| compound | symmetry | case | functional | remark | result |
|---|---|---|---|---|---|
| baddeleyite-type hafnium oxide | - | O monovacancy paired with substitutional Ba on the Hf site, charge -1, spin 1/2, on the O site with 3 Hf at a mean 2.08 Å, about C1 symmetry, nucleus: O with 4 Hf at 2.07 to 2.25 Å, 5.52 Å from the atom with the most spin | HSE06 hybrid DFT | the sign means little, as η is near 1 | quadrupole coupling eQVzz/h of ¹⁷O 0.87 MHz; field-gradient asymmetry η 0.98 |
| θ-Al2O3 | C2/m | Si on Al's site next to interstitial H, charge +1, spin 1/2, on the Al site with 4 O at a mean 1.77 Å, about C1 symmetry, nucleus: O with 1 H at 1.41 Å and 3 Al at 1.80 to 1.94 Å, 1.41 Å from the atom with the most spin | PBEsol on HSE06 geometries | this charge is never the stable one; the sign means little, as η is near 1 | quadrupole coupling eQVzz/h of ¹⁷O 0.95 MHz |